Task: estimate the GGA-PBEsol result for Na3Sc2InS6 [C2/m, no. 12].
Answer: mean distance from In to its 6 nearest neighbours 2.629 Å and mean distance from Sc to its 6 nearest neighbours 2.587 Å